First-principles data

Ba3 O8 P2 (space group R-3m)
functional: DFT-r2SCAN
calculated minimum direct energy gap: 5.961 eV

HfRuIrAl (space group F-43m)
functional: GW (G0W0 from HSE06)
calculated energy band gap: 0.8 eV

As2 Bi3 Ga1 In4 (space group R3m)
functional: DFT-PBEsol
formation energy: 0.0 eV atom⁻¹

Hg1 Mg3 O4 (space group P3m1)
functional: DFT-PBEsol
atomic volume: 13 Å^3/atom